Calculated properties

The reaction OH* + BuSH → SBu* + H2O (BuSH = butanethiol) on amorphous TiO2 surface bearing 4.1 OH groups per nm² (lateral cell area: 1.46 nm²) was studied in r2SCAN+rVV10 (remark: one patch of a glass that a learned potential made), where its Bader charge of the reacting O atom at the transition state equals -1.19 e, its Bader charge of the reacting S atom at the transition state equals -0.46 e and its Bader charge of the reacting H atom at the transition state equals 0.50 e. The reaction C4H12NSi* + H2 → C4H13NSi + H* at a full inhibitor layer of bis(dimethylamino)dimethylsilane (bound by SiMe2(NMe2)2 + H* → SiC4H12N* + C2H7N; 1.8 per nm²) on amorphous Al2O3 surface bearing 7.2 OH groups per nm² (lateral cell area: 1.11 nm²) was studied in r2SCAN+rVV10 (remark: one patch of a glass that a learned potential made; the slab has a lower form), where its Bader charge of the reacting O atom at the transition state equals -1.53 e and its Bader charge of the reacting Si atom at the transition state equals 3.04 e. The etch step (*O)SiF3 + HCl(g) → *OH + SiClF3(g) (HCl breaking the last Si-O back bond; once the site has reacted with 1 HF) on α-quartz SiO2(0001) with a surface F density of 9.7 nm⁻² (periodic slab with a lateral area of 1.44 nm²) was studied in r2SCAN+rVV10 (remark: charges from the smooth valence density), where its Bader charge of the reacting O atom at the transition state equals -1.55 e, its Bader charge of the reacting Si atom at the transition state equals 3.25 e, its Bader charge of the reacting Cl atom at the transition state equals -0.61 e and its Bader charge of the reacting H atom at the transition state equals 0.58 e. Within r2SCAN+rVV10, the reaction O-H* + HfCpCl3 → O-HfCl3* + CpH (HfCpCl3 = trichloro(cyclopentadienyl)hafnium) at a full inhibitor layer of bis(dimethylamino)dimethylsilane (bound by SiMe2(NMe2)2 + H* → SiC4H12N* + C2H7N; 1.7 per nm²), less one molecule per cell, on amorphous HfO2 with 6.7 OH per nm² (1.19 nm² cell) (remark: an unconfirmed saddle; one patch of a glass that a learned potential made; other bonds change too) is found to have a Bader charge of the reacting O atom at the transition state of -1.29 e, a Bader charge of the reacting H atom at the transition state of 0.58 e, a Bader charge of the reacting Hf atom at the transition state of 2.45 e and a Bader charge of the reacting C atom at the transition state of -0.15 e.